DFT results

With r2SCAN, we obtain for the (11-20) surface of Cu2NiSr (space group R-3m) (slab thickness = 6.2 Å) a nearest-neighbor distance averaged over all atoms of 2.503 Å, a distance between the top and bottom atomic planes of the slab of 4.351 Å and a separation of the closest pair of atoms of 2.341 Å.
With PBEsol, we obtain for the (11-20) surface of V2UO6 (space group P-31m) (slab thickness = 9.9 Å) a nearest-neighbor distance averaged over all atoms of 1.912 Å, a distance between the top and bottom atomic planes of the slab of 9.377 Å and a separation of the closest pair of atoms of 1.803 Å.
Calculations on the (100) surface of Au3Pd7 (space group C2/m) (slab thickness = 14.0 Å) with r2SCAN yield a nearest-neighbor distance averaged over all atoms of 2.763 Å, a distance between the top and bottom atomic planes of the slab of 12.62 Å and a separation of the closest pair of atoms of 2.722 Å.
With r2SCAN, we obtain for the (110) surface of Sn3CdTe4 (space group P4/mmm) (slab thickness = 6.2 Å) a nearest-neighbor distance averaged over all atoms of 2.906 Å, a distance between the top and bottom atomic planes of the slab of 3.499 Å and a separation of the closest pair of atoms of 2.872 Å.
Calculations on a (11-20) film of LiCrSe2 (about 7 Å thick ({110} on the underlying cubic axes), with Na for the outermost Li) with PBEsol yield a nearest-neighbor distance averaged over all atoms of 2.493 Å, an out-of-plane distance between the outermost atoms of 6.145 Å and a nearest-neighbor distance between a substituted site and the rest of the film of 2.959 Å.
Calculations on the (001) surface of NaCl-type stannous selenide (slab thickness = 14.9 Å) with PBEsol yield a nearest-neighbor distance averaged over all atoms of 2.840 Å, a distance between the top and bottom atomic planes of the slab of 11.73 Å and a separation of the closest pair of atoms of 2.798 Å.
Calculations on the (110) surface of NiAu3 (space group P4/mmm) (8.2 Å film) with PBEsol yield a nearest-neighbor distance averaged over all atoms of 2.638 Å, a distance between the top and bottom atomic planes of the slab of 6.128 Å and a separation of the closest pair of atoms of 2.533 Å.
Calculations on the (100) surface of Cu8Sb (space group I4/mmm) (slab thickness = 7.8 Å) with r2SCAN yield a nearest-neighbor distance averaged over all atoms of 2.428 Å, a distance between the top and bottom atomic planes of the slab of 6.262 Å and a separation of the closest pair of atoms of 2.350 Å.